Computed values

crystal; space group; system; method; remark; result
Pd3In; R-3m; -; LDA; -; electronic DOS in a window of about ±0.4 eV centered on the Fermi energy 0.769 states/eV per atom
Ga7NP3Bi3; R3m; -; LDA; -; electronic DOS in a window of about ±0.4 eV centered on the Fermi energy 0.197 states/eV per atom
Cd3HgSb4P4; R3m, #160; -; rSCAN; doubtful; electronic DOS in a window of about ±0.4 eV centered on the Fermi energy 0.364 states/eV per atom
AuCu4InSn2; Pmm2, #25; -; r²SCAN; -; "electronic DOS in a window of about ±0.4 eV centered on the Fermi energy 0.399 states/eV per atom; highest phonon frequency at q = 0 for the cell used in the calculation 236.9 1/cm"
Ta2Co; I4/mcm; -; r²SCAN; -; electronic DOS in a window of about ±0.4 eV centered on the Fermi energy 0.872 states/eV per atom
SrCaNi2C2; Fmmm, #69; -; HSE06; -; "electronic DOS in a window of about ±0.4 eV centered on the Fermi energy 0.309 states/eV per atom; highest phonon frequency at q = 0 for the cell used in the calculation 786.6 1/cm; mixing enthalpy with respect to P42/mmc CaNiC and P42/mmc SrNiC 9.497 meV per atom"
PdCdAu2; F222, #22; -; HSE06; -; "electronic DOS in a window of about ±0.4 eV centered on the Fermi energy 0.225 states/eV per atom; highest phonon frequency at q = 0 for the cell used in the calculation 162.8 1/cm; mixing enthalpy with respect to I4/mmm PdAu3 and I4/mmm PdCd3 -135.0 meV per atom"
Hf5TiSn2; I4/mmm, #139; -; PBEsol; -; "electronic DOS in a window of about ±0.4 eV centered on the Fermi energy 1.122 states/eV per atom; modulus of rigidity (Hill average) 49.89 GPa; Young's modulus (Voigt–Reuss–Hill average) 131.4 GPa; stiffness matrix element C11 208.2 GPa; stiffness matrix element C12 41.69 GPa; stiffness matrix element C13 105.8 GPa"
W4Si3Ge5; Imm2, #44; at 5 gigapascals; HSE06; -; electronic DOS in a window of about ±0.4 eV centered on the Fermi energy 0.102 states/eV per atom
Ni2SnPb7; C2, #5; -; rev-vdW-DF2; -; electronic DOS in a window of about ±0.4 eV centered on the Fermi energy 0.586 states/eV per atom
In2Al2N3As; Pm, #6; -; HSE06; -; electronic DOS in a window of about ±0.4 eV centered on the Fermi energy 0.086 states/eV per atom
Ta6Ni3Pt; Amm2, #38; -; r²SCAN; -; "electronic DOS in a window of about ±0.4 eV centered on the Fermi energy 0.749 states/eV per atom; highest phonon frequency at q = 0 for the cell used in the calculation 211.8 1/cm; mixing enthalpy with respect to I4/mmm Ta3Ni2 and I4/mmm Ta3Pt2 0.952 meV per atom"
CrB-type strontium monosilicide; -; -; r²SCAN; -; "electronic DOS in a window of about ±0.4 eV centered on the Fermi energy 0.358 states/eV per atom; modulus of rigidity (Hill average) 34.04 GPa; Young's modulus (Voigt–Reuss–Hill average) 82.31 GPa; highest phonon frequency at q = 0 for the cell used in the calculation 342.6 1/cm; Poisson's ratio (Hill) 0.209; aggregate compressional wave velocity V_P 5.163 km/s"
Nb6Mn4AgPd; I4/mmm, #139; -; rSCAN; -; electronic DOS in a window of about ±0.4 eV centered on the Fermi energy 0.647 states/eV per atom
Y2MnRe3Al4C2; Fmmm; -; r2SCAN+rVV10; -; "electronic DOS in a window of about ±0.4 eV centered on the Fermi energy 0.431 states/eV per atom; spin polarization near the Fermi level -9.72 %; largest single-site spin moment (m_max) 2.386 μB"
MgLa2GaN; P4/mmm; -; LDA; -; electronic DOS in a window of about ±0.4 eV centered on the Fermi energy 0.490 states/eV per atom
Ba6InGaO10; I-42m, #121; ε_biax = -1.5% in the (001) plane; LDA; -; electronic DOS in a window of about ±0.4 eV centered on the Fermi energy 1.060 states/eV per atom
HfZrV10; C2/m, #12; -; r²SCAN; -; electronic DOS in a window of about ±0.4 eV centered on the Fermi energy 1.564 states/eV per atom
Zr4Te3Se; I4mm, #107; -; r2SCAN+D3(BJ)-ATM; -; "electronic DOS in a window of about ±0.4 eV centered on the Fermi energy 0.537 states/eV per atom; mixing enthalpy with respect to P4/nmm ZrTe and P4/nmm ZrSe 16.23 meV per atom"
TiCrN; P4/nmm, #129; -; SCAN+rVV10; -; electronic DOS in a window of about ±0.4 eV centered on the Fermi energy 0.482 states/eV per atom
HfTiTa2Ge2; P4mm; -; mBEEF; -; "electronic DOS in a window of about ±0.4 eV centered on the Fermi energy 0.471 states/eV per atom; mixing enthalpy with respect to P4/nmm HfTaGe and P4/nmm TiTaGe 9.201 meV per atom"
La8AgAuAl2; I4/mmm, #139; [100], [001] shear strain component = +4.5%; r2SCAN+SOC; -; "electronic DOS in a window of about ±0.4 eV centered on the Fermi energy 0.977 states/eV per atom; ΔE vs. the undeformed cell 4.988 meV per atom; shear stress component 1.164 GPa"
InB5P3Sb3; P3m1, #156; -; LDA; -; electronic DOS in a window of about ±0.4 eV centered on the Fermi energy 0.154 states/eV per atom
PdNi; R-3m, #166; -; BLYP+SOC; -; "electronic DOS in a window of about ±0.4 eV centered on the Fermi energy 1.487 states/eV per atom; largest single-site spin moment (m_max) 0.792 μB; highest atom-resolved orbital moment m_L in absolute value 0.072 μB"